Simulation summary

Within r²SCAN+rVV10, cubic SrVO3 is found to have a calculated band gap of 0.0 eV.
Within r2SCAN, MgScVO4 (P4122, No. 91) is found to have a density of 3.89 g/cm³, an energy above competing phases of 24 meV/atom and a cohesive energy of 6.27 eV/atom.
Mn2AlB (P63/mmc, No. 194) was studied in r2SCAN, where its volume equals 12 Å³ per atom.
Ti3VO6 (R3, No. 146) was studied in r2SCAN, where its density equals 4.68 g/cm³, its energy above competing phases equals 1 meV/atom, its cohesive energy equals 6.65 eV/atom and its states at Fermi level equals 0.19 per eV per atom.
Within r2SCAN, Zr5Ir3Au7 (Cmcm, No. 63) is found to have a net moment of 0.0 μB per atom.
MnCoAl2 (R-3m, No. 166) was studied in r2SCAN, where its shear modulus equals 95 GPa and its Young's modulus equals 231 GPa.
YAlSiTe (P-3m1, No. 164) was studied in r²SCAN+rVV10, where its net moment equals 0.0 μB per atom.
the TaPd12 (211) surface (Im-3, No. 204) was studied in r2SCAN, where its work function equals 4.7 eV.